rearranged form of bare C54-TiSi2(001), after adsorbing 15.3 H per nm², removal of one surface atom as SiH4(g), periodic surface cell, 1.57 nm² in area by rev-vdW-DF2//r²SCAN+rVV10 (remark: not checked against measurements; a rebuilt layer, which a real surface needn't reach; an upper bound) => removal energy (at the easiest site found, with any ligands taken from the surface) 1.37 eV
rearranged OH-terminated amorphous Al2O3 with 5.4 OH/nm² replaced by Cl, removal of one surface atom as AlCl3(g), periodic surface cell, 1.11 nm² in area by HSE06//r²SCAN+rVV10 (remark: not checked against measurements; a rebuilt layer, which a real surface needn't reach; an upper bound; one patch of a glass that a learned potential made) => removal energy (at the easiest site found, with any ligands taken from the surface) 4.43 eV
rearranged, initially bare m-HfO2(001) slab with O replaced at an areal density of 5.7 nm⁻² by 2 Cl per O, removal of one surface atom as HfCl4(g), periodic surface cell, 1.05 nm² in area by r²SCAN+rVV10 (remark: not checked against measurements; a rebuilt layer, which a real surface needn't reach; an upper bound) => removal energy (at the easiest site found, with any ligands taken from the surface) 2.98 eV
H-covered Ge(100) at 1.6 H atoms/nm², starting from the clean p(2×2) buckled-dimer surface, removal of one surface atom as GeH(g), periodic surface cell, 1.28 nm² in area by RPBE//r²SCAN+rVV10 (remark: not checked against measurements; an upper bound) => removal energy (at the easiest site found, with any ligands taken from the surface) 4.12 eV
Si(111) with a full top-site H termination (one H per top Si atom) after adsorbing 3.5 HCl per nm², removal of one surface atom as SiCl2(g), periodic surface cell, 1.15 nm² in area by rev-vdW-DF2//r²SCAN+rVV10 (remark: not checked against measurements; a rebuilt layer, which a real surface needn't reach; an upper bound) => removal energy (at the easiest site found, with any ligands taken from the surface) 1.70 eV
AlN(10-10), with one NH2 on each top Al and one H on each top N, after adsorbing 8.6 HF per nm², removal of one surface atom as NH3(g), periodic surface cell, 0.93 nm² in area by rev-vdW-DF2//r²SCAN+rVV10 (remark: not checked against measurements; a rebuilt layer, which a real surface needn't reach; an upper bound) => removal energy (at the easiest site found, with any ligands taken from the surface) 0.99 eV
silver (111) surface, bare before adsorption, with 6.9 × 10¹⁴ Cl atoms/cm² adsorbed, removal of one surface atom as AgCl(g), periodic surface cell, 0.86 nm² in area by r²SCAN+rVV10 (remark: not checked against measurements; an upper bound) => removal energy (at the easiest site found, with any ligands taken from the surface) 2.79 eV
molybdenum (100) surface, bare before adsorption, with 30.3 × 10¹⁴ F atoms/cm² adsorbed, removal of one surface atom as MoF4(g), periodic surface cell, 0.79 nm² in area by RPBE//r²SCAN+rVV10 (remark: not checked against measurements; a rebuilt layer, which a real surface needn't reach; an upper bound; its electronic state is in doubt; r2SCAN+rVV10's magnetism here may be an artefact) => removal energy (at the easiest site found, with any ligands taken from the surface) 0.67 eV